Simulation summary

Pca2_1 Hf₀.₅Zr₀.₅O₂ (111) slab in vacuum (2 cation layers), polarization along c, alternating Hf and Zr planes, 1 F⁻ adsorbed on the positive surface and as many O replaced by F on the negative surface per 45 Å² cell; r2SCAN+rVV10 (remark: not checked against measurements); surface formation energy (mean of both faces, relative to the crystal and free HF and H2O at 0 K) 1.02 J/m²; energy with respect to the bulk monoclinic (P21/c) phase and isolated HF and H₂O molecules at 0 K 763.2 meV per cation; E(parent bulk) − E(monoclinic P21/c bulk) 38.7 meV per cation; energy change relative to the clean slab per surface charge pair added, with HF uptake and H₂O release (negative if favourable) -2.872 eV; E_vac at the face with positive polarisation charge referenced to E_vac at the face with negative polarisation charge 0.53 eV; Δ(E_vac − E_VBM) relative to the bare film (bulk VBM, mean of the two faces) 0.29 eV
titanium disilicide (No. 70), (111)-oriented surface, outer planes as cut: Si/Si/Si/Si at depths of 0.0/0.9/1.2/2.2 Å, axes: 4.8 × 8.3 × 8.5 Å; RPBE//rev-vdW-DF2 (remark: not checked against measurements); surface formation energy (at mid-range chemical potentials) 1.69 J/m²
zirconium disilicide (No. 63), (111)-oriented surface, outer planes as cut: Zr/Zr/Si/Si2 at depths of 0.0/0.7/0.9/1.7 Å, axes: 3.7 × 14.8 × 3.7 Å; RPBE//rev-vdW-DF2 (remark: not checked against measurements); surface formation energy (at mid-range chemical potentials) 2.09 J/m²
niobium trialuminide (No. 139), (211)-oriented surface, outer planes as cut: Al/Al/Al/Nb at depths of 0.0/0.4/0.8/1.3 Å, axes: 3.8 × 3.8 × 8.6 Å; r2SCAN+rVV10//rev-vdW-DF2 (remark: not checked against measurements); surface formation energy (at mid-range chemical potentials) 2.10 J/m²
Pca2_1 ZrO₂ (101) slab in vacuum (8 cation layers), polarization along the c axis, (1×2) surface cell, 1 O²⁻ added to the positive side and 1 removed from the negative side per 74 Å²; r2SCAN+rVV10 (remark: not checked against measurements); surface formation energy (mean of both faces) 1.96 J/m²; E_rel (reference: bulk monoclinic P21/c) 600.6 meV per cation; E(parent bulk) − E(monoclinic P21/c bulk) 34.8 meV per cation; total-energy difference from the pristine slab per charge pair introduced at the surfaces (negative = stabilizing) -1.734 eV; E_vac at the face with positive polarisation charge referenced to E_vac at the face with negative polarisation charge 0.40 eV; Δ(E_vac − E_VBM) relative to the bare film (bulk VBM, mean of the two faces) -0.16 eV
isolated ZnO(101̄0) slab of 6 cation planes built from the P6_3mc wurtzite phase, 2×1 cell, with 2 × (O replaced by 2 F) on each face per 34 Å² cell; LDA on r2SCAN+rVV10 geometries (remark: not checked against measurements); surface formation energy (mean of both faces, relative to the crystal and free HF and H2O at 0 K) -0.10 J/m²; energy relative to the bulk wurtzite (P63mc) phase and free HF and H2O at 0 K -17.8 meV per cation; E_sub per substitution of 2 F for one O on the pristine slab, using HF and producing H₂O (negative when energetically favoured) -1.295 eV; size of the vacuum-level shift from one face to the other 0.00 eV
Mo (Im-3m), (833) surface, unreconstructed, vicinal to (211); r2SCAN+rVV10 on rescaled PBEsol geometries (remark: not checked against measurements); surface formation energy 3.64 J/m²; vs measured: Mo (bcc, Im-3m): mean surface energy 2.2 J/m²
titanium monosilicide (No. 62), (101)-oriented surface, outer planes as cut: Si/TiSi/Ti/Ti at depths of 0.0/0.4/1.4/1.8 Å, axes: 6.5 × 3.6 × 5.0 Å; optB88-vdW//rev-vdW-DF2 (remark: not checked against measurements); surface formation energy 2.39 J/m²
free-standing rutile (P42/mnm) TiO₂(001) slab with 16 cation layers, unpassivated; r2SCAN+rVV10 (remark: not checked against measurements); surface formation energy (mean of both faces) 1.71 J/m²; size of the vacuum-level shift from one face to the other 0.01 eV
free-standing (01-11) film of 8 cation layers cut from hexagonal (P-3m1) La2O3, indices defined for lattice constants 3.9, 3.9, 6.1 Å, nothing adsorbed; LDA on r2SCAN+rVV10 geometries (remark: not checked against measurements); surface formation energy (mean of both faces) 0.86 J/m²; energy relative to the bulk hexagonal (P-3m1) phase 182.9 meV per cation; size of the vacuum-level shift from one face to the other 0.00 eV
IrAl (Pm-3m), (100) surface, outer planes as cut: Al/Ir/Al/Ir at depths of 0.0/1.5/3.0/4.5 Å; r2SCAN+rVV10//rev-vdW-DF2 (remark: not checked against measurements); surface formation energy (at mid-range chemical potentials) 3.02 J/m²
free-standing rutile (P42/mnm) SnO₂(110) slab with 4 cation layers, (2×1) cell, 2 HCl(ads)/43 Å² on each side; LDA on r2SCAN+rVV10 geometries (remark: not checked against measurements); surface formation energy (mean of both faces, relative to the crystal and free HCl at 0 K) -0.39 J/m²; total energy minus the energies of bulk rutile (P42/mnm) and isolated HCl at 0 K -129.9 meV per cation; E_ads per HCl on the clean slab (negative if exothermic) -2.325 eV
molybdenum disilicide, (2 1 1̄) surface plane, C11b structure, unreconstructed, vicinal to (110), second lowest-energy edge termination in PBEsol at midway chemical potentials, whose least coordinated atom is Si with 5 neighbours, with 1 more Si atom per period than the crystal and its terraces would have; RPBE on rescaled PBEsol geometries (remark: not checked against measurements); surface formation energy (chemical potentials midway between the pure elements' limits) 2.31 J/m²
a free-standing (0001) film of 10 cation layers cut from layered hexagonal (P63/mmc) GaN, indexed on a 3.3 × 3.3 × 4.7 Å cell, bare; LDA on r2SCAN+rVV10 geometries (remark: not checked against measurements); surface formation energy (mean of both faces) 0.53 J/m²; energy relative to bulk wurtzite (P63mc) 549.4 meV per cation; energy of the crystal that it was cut from relative to the bulk wurtzite (P63mc) phase 486.9 meV per cation; size of the vacuum-level shift from one face to the other 0.00 eV
a free-standing (100) film of 7 cation layers cut from polar orthorhombic (Pmn21) HfO2, indexed on a 3.4 × 5.1 × 3.8 Å cell, bare; r2SCAN on r2SCAN+rVV10 geometries (remark: not checked against measurements; it may have no barrier to the lower form; only metastable); surface formation energy (mean of both faces) 1.98 J/m²; E_rel (reference: bulk monoclinic P21/c) 810.4 meV per cation; size of the vacuum-level shift from one face to the other 0.00 eV
WSi2, (310) surface, C11b structure, unreconstructed, vicinal to (110); RPBE on rescaled PBEsol geometries (remark: not checked against measurements); surface formation energy 2.34 J/m²
WAl5 (P6322), (10-10) surface, outer planes as cut: Al4/Al3W/Al3W/Al4 at depths of 0.0/1.4/2.8/4.2 Å; optB88-vdW//rev-vdW-DF2 (remark: not checked against measurements); surface formation energy (at mid-range chemical potentials) 1.35 J/m²
nickel monosilicide (No. 62), (110)-oriented surface, outer planes as cut: Si/Ni2/Si/Si at depths of 0.0/0.5/1.0/1.4 Å, axes: 5.2 × 3.4 × 5.6 Å; rev-vdW-DF2 (remark: not checked against measurements); surface formation energy 2.09 J/m²
RuAl (Pm-3m), (5 4 -1) surface, unreconstructed, vicinal to (110); DFT (PBEsol) (remark: not checked against measurements); surface formation energy 2.71 J/m²
tantalum trialuminide (No. 139), (211)-oriented surface, outer planes as cut: Al/Al/Al/Ta at depths of 0.0/0.4/0.8/1.3 Å, axes: 3.8 × 3.8 × 8.6 Å; optB88-vdW//rev-vdW-DF2 (remark: not checked against measurements); surface formation energy (at mid-range chemical potentials) 1.64 J/m²
tantalum metal (No. 229), (4 3 1̄) surface plane, unreconstructed (110) vicinal; r2SCAN+rVV10 on rescaled PBEsol geometries (remark: not checked against measurements; run without spin, though a magnetic state lies lower); surface formation energy 3.05 J/m²
substrate-free alpha-Ga₂O₃ film (R3̄c corundum) with (112̄0) orientation and 6 layers of cations, indexing cell 5.0 Å × 5.0 Å × 13.4 Å, HF uptake of 2 per 39 Å² per side; r2SCAN+rVV10 (remark: not checked against measurements); surface formation energy (mean of both faces, relative to the crystal and free HF at 0 K) 0.11 J/m²; energy relative to the bulk β (C2/m) phase and free HF at 0 K 21.3 meV per cation; energy of the crystal that it was cut from relative to the bulk β (C2/m) phase -1.3 meV per cation; E_ads per HF on the clean slab (negative if exothermic) -2.167 eV
HfSi (Pnma), (210) surface, outer planes as cut: Hf2/Si2/Si2/Hf2 at depths of 0.0/0.2/1.9/2.0 Å, axes: 6.9 × 3.8 × 5.2 Å; RPBE//rev-vdW-DF2 (remark: not checked against measurements); surface formation energy 2.29 J/m²
freestanding (100)-oriented film of rocksalt MgO (Fm-3m, 8 cation layers thick), 2×2 cell, with 1 × (O replaced by 2 F) on each face per 35 Å² cell; PBEsol on r2SCAN+rVV10 geometries (remark: not checked against measurements); surface formation energy (mean of both faces, relative to the crystal and free HF and H2O at 0 K) 0.48 J/m²; energy relative to the bulk rock salt (Fm-3m) phase and free HF and H2O at 0 K 66.3 meV per cation; E_sub per substitution of 2 F for one O on the pristine slab, using HF and producing H₂O (negative when energetically favoured) -1.129 eV; size of the vacuum-level shift from one face to the other 0.00 eV
substrate-free alpha-Al₂O₃ film (R3̄c corundum) with (0001) orientation and 8 layers of cations, planes indexed in a 4.8 Å × 4.8 Å × 13.0 Å cell, 3 O → 2 N exchanges at a coverage of 1 per 20 Å² cell on each face; r2SCAN+rVV10 (remark: not checked against measurements; it may have no barrier to the lower form; only metastable); surface formation energy (mean of both faces, relative to the crystal and free NH3 and H2O at 0 K) 8.53 J/m²; energy relative to the bulk α (corundum, R-3c) phase and free NH3 and H2O at 0 K 1300.0 meV per cation; ΔE per 3 O → 2 N substitution (vs. bare film, NH₃ in, H₂O out, negative if favorable) 7.778 eV; relative energy (vs. this slab's lowest-energy structure found) 11 meV per cation; size of the vacuum-level shift from one face to the other 1.21 eV; Δ(E_vac − E_VBM) relative to the bare film (bulk VBM, mean of the two faces) 1.43 eV
titanium trialuminide (No. 139), (101)-oriented surface, outer planes as cut: Al/Al/Al/Ti at depths of 0.0/0.9/1.8/2.6 Å, axes: 3.8 × 3.8 × 8.6 Å; rev-vdW-DF2 (remark: not checked against measurements); surface formation energy (at mid-range chemical potentials) 1.79 J/m²; surface formation energy (Al-poor limit) 1.99 J/m²; surface formation energy (Al-rich limit) 1.59 J/m²